First-principles data

| Crystal | System | Theory | Remark | log10 of the site-normalized net reaction rate in s⁻¹ at 250 °C, with competing channels neglected | log10 of the site-normalized net reaction rate in s⁻¹ at 400 °C, with competing channels neglected | log10 of the site-normalized net reaction rate in s⁻¹ at 550 °C, with competing channels neglected |
|---|---|---|---|---|---|---|
| methyl-functionalized amorphous SiO₂ (model of SiOCH) with 2.8 Si-CH₃/nm² and 1.4 OH/nm² | reaction [C2H3O2]* + MoO2Cl2 → Cl* + [C2H3O2]MoO2Cl at a full inhibitor layer of acetic acid (bound by AcOH + OH* → C2H3O2* + H2O; 0.7 per nm²), lateral cell area 1.45 nm², under 10 Pa of gas | transition-state theory on ωB97M-V//r²SCAN+rVV10 | not checked against measurements; an unconfirmed saddle; one patch of a glass that a learned potential made; the slab may have a lower form; with estimated vibrations | -8.3 | -6.4 | -5.2 |